Simulation summary

dysprosium sesquioxide (Ia-3), B incorporated on the Dy sublattice, site 8a, first coordination shell 6 × O, average site–O distance 2.28 Å by DFT-HSE06 => zero-phonon line energy E_ZPL for capture of an electron by the defect with charge +1 4.51 eV, Franck–Condon relaxation energy on electron trapping by the +1 charge state 1.23 eV, average phonon energy ⟨ħω⟩ for electron trapping at a defect of charge +1 44 meV, lower-bound Huang-Rhys factor for capture of an electron by the defect with charge +1 27.8, classical barrier for electron capture by multiphonon emission at a center of charge +1 2.18 eV, free-to-bound emission peak (radiative electron capture, initial q = +1) 3.28 eV
the reaction SiH2I* → SiHI* + H* on Si-terminated PtSi(011) (axes b < a < c) by harmonic transition-state theory on RPBE//rev-vdW-DF2 => log10 of the forward rate coefficient in s⁻¹ at 200 °C 4.8, log10 of the forward rate coefficient in s⁻¹ at 300 °C 6.1, log10 of the forward rate coefficient in s⁻¹ at 400 °C 7.0, log10 of the reverse rate coefficient in s⁻¹ per surface site at 300 °C, for unit coverages of the reacting species 5.0
titanium-doped HfO₂, orthorhombic, space group Pbcn (No. 60), 12.5% cation-site doping, σ = 0, single SQS configuration, Hf₂₈Ti₄O₆₄ by DFT-PBEsol (remark: not checked against measurements) => energy relative to the polar orthorhombic Pca2_1 phase 25.1 meV per formula unit
SiO₂ on (001) germanium, mean line of the regular Ge atoms inside the Ge in a stack by PBEsol on HSE06 geometries (remark: one small model of the interface) => spread (standard deviation) of initial-state 2p core-level shifts among germanium atoms 0.05 eV
aqueous conversion of [Fe(C3H7NO2)(OH)(H2O)4]²⁺ (octahedral, sextet, ligand bound by 1 carboxyl O, protonated at amine N) to [Fe(C3H7NO2)(OH)(H2O)3]²⁺ (octahedral, sextet, ligand bound by 2 carboxyl O, protonated at amine N), balanced by liquid water; ligand, in any protonation state: β-alaninate by ωB97M-V/SMD//B3LYP-D4 with 12 explicit outer waters and a learned potential's vibrations (remark: not checked against measurements; unsure by about 10 kJ/mol) => standard Gibbs energy change at 25 °C 17.0 kJ mol⁻¹
the reaction BHF* → BF* + H* on Ir(111) by rev-vdW-DF2 (remark: the saddle is mainly another motion than the bond's breaking) => length of the breaking B-H bond in the transition state 1.22 Å, ν_imag of the transition state (magnitude, slab frozen) 78 1/cm, Q_ads^TS (Bader, net) 0.16 e, zero-point energy correction to the forward activation energy -0.01 eV
one Cl atom on free-standing monolayer h-BN with a divacancy by r2SCAN+rVV10 (remark: barely checked against measurements) => energy required to remove the atom from its most stable site to the free-atom state 4.53 eV, energy relative to ½ Cl2 (at its deepest site) -3.24 eV, energy relative to an adatom on the pristine sheet (at its deepest site) -3.89 eV
Mo(CO)₆/Pt(111), clean surface, intact molecule, surface coverage 0.94 nm^-2 by r2SCAN+rVV10 (remark: the program warned about an electronic state; at best metastable, as a reacted form is lower in r2SCAN+rVV10) => surface distortion energy 0.60 eV, adsorbate deformation energy 2.56 eV, ΔE_int of the deformed adsorbate and slab -6.11 eV, E_c^nl contribution to E_ads -0.96 eV
Si(100)-(2×1):H with H–Si–Si–H dimers, C atom (in C4H9O; bonded to 2 H, O and C) of reacted butanal (turned into C4H9O (with H from the slab, on Si)), surface concentration Γ = 0.85 nm⁻² by HSE06 ΔSCF on r2SCAN+rVV10 geometries (remark: other products may be lower) => BE(C 1s) relative to E_vac of the surface prior to adsorption (single-line experimental calibration) 290.73 eV
OH-terminated amorphous SiO₂ (4.1 OH nm⁻²), reaction O-H* + Hf(OiPr)4 → O-Hf(OiPr)3* + iPrOH (Hf(OiPr)4 = tetraisopropoxohafnium), in-plane cell area 1.45 nm², pressure of the gas 10 Pa by transition-state theory on HSE06-D3(BJ)//r2SCAN+rVV10 (remark: r2SCAN+rVV10 missed its lab check on sticking probabilities; a lower path may exist; one patch of a glass that a learned potential made; the slab has a lower form) => k_B T² d ln k/dT for the reaction from the adsorbed state at 250 °C 0.33 eV, common logarithm of the forward reaction rate coefficient (per second, from the adsorbed state) at 250 °C 9.0, log10 of the backward rate constant (s⁻¹) at 250 °C 5.1, log10 of the reaction probability at 250 °C 0.0
amorphous SiO_x (x = 1.5) in a supercell of composition Si₄₄O₆₆, reaction Si-Si + H2O → Si-OH + H-Si of one molecule with one Si-Si bond, averaged over 2 representative bonds by PBE0-D3(BJ) on r2SCAN+rVV10 geometries (remark: barely checked against measurements; the glass is a bond-switching model; probably about 0.2 eV too low, to judge by coupled cluster on molecules; many such bonds gave no path) => energy of the transition state with respect to the separated reactants (free molecule and glass) 2.13 eV, E_a (from the molecule's lowest state next to the bond) 2.58 eV
amorphous In-Ga-O with In:Ga = 1:1, Ga atom (neighbours O at 1.86, 1.88 and 1.90 Å; nearest metal Ga at 3.11 Å; 1.95 Å from the defect) with the most spin in its sphere at an O vacancy (charge +1; the missing O was bonded to 3 Ga; nearest metals Ga at 1.8 Å, Ga at 2.0 Å, Ga at 2.5 Å, In at 3.4 Å and Ga at 3.9 Å) by HSE06 on r2SCAN geometries (remark: not checked against measurements; a learned potential made the glass; it may ionize in a larger cell; this method's Ga and In couplings were 30 to 70% too small in two measured radicals; the isotropic part lacks core polarization; this form is never the stable one in HSE06) => isotropic hyperfine parameter for ⁶⁹Ga 3159 MHz, smallest-magnitude ⁶⁹Ga A-tensor principal value 3091 MHz, principal value of A(⁶⁹Ga) with the second-largest magnitude 3091 MHz, ⁶⁹Ga HFC tensor principal value of greatest magnitude 3294 MHz
zinc-blende cadmium sulfide, point defect C_S by DD-RSH-CAM => E_ZPL (hole capture, initial charge -1) 1.68 eV, reorganization energy for hole capture by the q = -1 defect 0.54 eV, mean phonon energy ħω for hole capture at q = -1 25 meV, lower limit on the Huang–Rhys factor for hole capture by a center of charge -1 21.1, crossing-point barrier for nonradiative multiphonon hole capture by the center in charge state -1 0.61 eV, peak photon energy emitted if hole capture by the -1 charge state is radiative 1.14 eV
an isolated pair of neutral Si and Os atoms, lowest electronic state found, relative to the separate atoms by scalar-relativistic ωB97M-V (remark: not checked against measurements; lacks spin-orbit coupling, which matters here) => interaction energy at a separation of 0.9 Å 186.7 eV, interaction energy at a separation of 1 Å 115.7 eV, interaction energy at a separation of 1.1 Å 71.82 eV, interaction energy at a separation of 1.2 Å 44.60 eV, interaction energy at a separation of 1.3 Å 27.45 eV, interaction energy at a separation of 1.4 Å 15.97 eV
near-interfacial V_O defect containing 2 added H atoms, a-HfO₂ on a-InGaZn₄O₇, d_int = 2.7 Å (in a-InGaZn₄O₇, from interface #1) by DFT-r2SCAN (remark: one site in one model; shallow levels aren't counted; the passivant doesn't stay bonded at the defect) => stable defect charge from VBM to CBM of amorphous InGaZn₄O₇ 4 e
L12 Al3Sc (Pm-3m), Cu on Al's site by DFT-r2SCAN (remark: not checked against measurements) => relaxation volume ΔV_rel -3.6 Å3, lowest (most negative or least positive) strain derivative of the formation energy among defect orientations, (001) biaxial tension 21 meV/%, (dE_f/dε_∥)_max over orientations, (001) biaxial strain, tension positive 40 meV/%, strain sensitivity of the defect formation energy under [100] uniaxial tensile stress, signed minimum over orientations 9 meV/%, rate of change of the formation energy with uniaxial-stress tensile strain along [100], highest value over orientations 24 meV/%